Simulation summary

At the r2SCAN level, RaZn2P2 in No. 139 shows a nearest-neighbour Zn–P distance of 2.47 Å and a nearest-neighbour Ra–P distance of 3.47 Å.
According to r2SCAN+rVV10, Y3SnSe2 in No. 15 has an electronic density of states at the Fermi level N(EF) of 0.27 per eV per atom.